Y2Zr3Si4 (P41212, no. 92) was studied in r2SCAN, where its E_form equals -0.9 eV/atom.

Within r²SCAN+U, GaCr(BO3)2 (R-3, no. 148) is found to have an E_form of -2.5 eV/atom.

Within r²SCAN+rVV10, Hg3AsF6 (P-31m, no. 162) is found to have an E_form of -1.7 eV/atom.

Within r²SCAN+rVV10, Ba4Se3Br (I4/mmm) is found to have an E_form of -2.3 eV/atom.

HfTiN (P3m1) was studied in r2SCAN, where its E_form equals -1.4 eV/atom.

Pb2EuI6 (P-31m, no. 162) was studied in r²SCAN+rVV10, where its E_form equals -1.1 eV/atom.

Ta3SiN2 (P63/mmc, no. 194) was studied in r2SCAN, where its E_form equals -0.7 eV/atom.

Within r2SCAN, V2RuGe (Ama2) is found to have an E_form of -0.4 eV/atom.

Within r2SCAN, Cs2P2S6 (Immm) is found to have an E_form of -0.8 eV/atom.

orthorhombic copper zinc germanium sulfide was studied in r²SCAN+rVV10, where its E_form equals -0.6 eV/atom.

Within PBEsol, terbium monosulfide (Pm-3m, no. 221) is found to have an E_form of -1.8 eV/atom.

Within r2SCAN, monoclinic V6C5 (C2/m, no. 12) is found to have an E_form of -0.7 eV/atom.

Within r²SCAN+U, Li2Mn3(BO3)3 (P-1, no. 2) is found to have an E_form of -2.4 eV/atom.

chalcopyrite silver aluminum selenide (I-42d, no. 122) was studied in r²SCAN+rVV10, where its E_form equals -0.7 eV/atom.

In2GeSe (I-42d, no. 122) was studied in r²SCAN+rVV10, where its E_form equals -0.3 eV/atom.

Within r2SCAN, V2NH (R-3m, no. 166) is found to have an E_form of -0.9 eV/atom.